DFT results

Crystal & Case & Theory & Remark & Segregation energy from a substitutional site in bulk RuAl (negative if bound) [eV] \\
\hline
substitutional Co at the Ru site of the Σ5 (310)[001] symmetric tilt grain boundary in CsCl-type RuAl & solute swapped for a Ru atom 2.5 Å from the plane of the boundary, one per 0.84 nm² of boundary area & r2SCAN & not checked against measurements & 0.14 \\